Calculated properties

| formula | symmetry | theory | total magnetic moment per atom [Bohr magnetons per atom] |
|---|---|---|---|
| zinc-blende AlN | - | r²SCAN+rVV10 | 0.00 |
| SrMoSiO6 | C2/m | DFT (r2SCAN) | 0.00 |
| rhombohedral TiCoNi₂Sb₄ | #166 | r²SCAN+rVV10 | 0.00 |
| monoclinic LiAg₂VO₄ | #9 | DFT (r2SCAN) | 0.00 |